formula; space group; system; functional; remark; result
trigonal FeNiTe; P-3m1, #164; -; r2SCAN+rVV10; -; min. optical phonon freq. at Γ (imag. as negative) 70.65 cm-1
orthorhombic V2W2CN3; Fmm2, #42; phosphorus incorporated on the nitrogen sublattice (P_{N}) (next to 4 V and 2 W), 1 in 9; HSE06; -; ΔE_sub 2.21 eV
triclinic K2H4CdCr2O10; P-1, #2; -; PBEsol; -; bulk modulus 37 GPa
(11-20) rhombohedral MgHg2ZnS4 surface; R3m, #160; 8.0 Å film; HISS; -; calculated energy band gap 2.91 eV
orthorhombic Cs2LiMnO4; Cmc21, #36; rhenium incorporated on the manganese sublattice (ReMn), 1 in 4; r²SCAN; -; "net spin magnetic moment per cell 6 μ_B; maximum local spin moment 1.552 μ_B"
PtNi3Ge2; P4mm; Pb substituting for Ge (next to 5 Ni and 4 Pt), 1 in 8; PBEsol; -; mean density of states in a window of roughly ±0.4 eV centred on E_F 0.335 states/eV per atom
monoclinic CsAsF4 (cesium tetrafluoroarsenate(III)); C2, #5; -; PET-MAD-S 1.6 (machine-learned potential); -; formation energy from the elements -2.58 eV atom⁻¹
(11-20) hexagonal Cr2WMoN4 surface; P-6m2, #187; 4.2 Å film; HSE06; doubtful: it includes the strain energy of another functional's geometry; surface formation energy 3.00 J/m2
tetragonal CaLa2Pd2; P4/mbm, #127; neutral interstitial calcium (Ca_{i}), 30-atom cell; TM; -; mean density of states in a window of roughly ±0.4 eV centred on E_F 0.883 states/eV per atom
monoclinic Ga2Al2B3P7; Cm, #8; neutral gallium on the aluminum site (GaAl) (site 1 of 2), 42-atom cell, from the pure elements; LDA; doubtful: it includes the strain energy of another functional's geometry; energy of formation 0.33 eV
orthorhombic Ba3Sr5Mg; Imm2, #44; -; PET-MAD-S 1.6 (machine-learned potential); -; "G_H 6.73 GPa; E_VRH 17.25 GPa; highest Γ-point phonon frequency of the simulation cell 112.1 cm-1; Ba8Mg–Sr8Mg mixing energy (I4/mmm endmembers as reference) 13.27 meV atom⁻¹; ν_VRH 0.282; longitudinal acoustic velocity (polycrystalline average) 2.706 km s⁻¹"
V15Ru; Pm-3m; neutral V vacancy (site 2 of 4), 32-atom cell, Ru-rich; vdW-DF2; doubtful: it includes the strain energy of another functional's geometry; energy of formation 1.33 eV
tetragonal KAcCl4; P4/mmm, #123; barium incorporated on the potassium sublattice (BaK), 1 in 4; PET-OMat-S (machine-learned potential); -; ΔE_sub -0.35 eV
(010) monoclinic Zr2N2O surface; C2/m, #12; 4.3 Å film; PBEsol; -; ionisation energy 4.79 eV
1T-niobium disulfide; -; vanadium incorporated on the niobium sublattice, 1 in 9; r2SCAN+D3(BJ); -; "mean density of states in a window of roughly ±0.4 eV centred on E_F 0.441 states/eV per atom; electron spin polarization in an energy window around E_F 1.30 %; maximum local spin moment 1.746 μ_B"
rhombohedral LaRuPd2Al4; R-3m, #166; neutral interstitial aluminum (Al_{i}), 32-atom cell, from the pure elements; HSE06; doubtful: it includes the strain energy of another functional's geometry; energy of formation 0.76 eV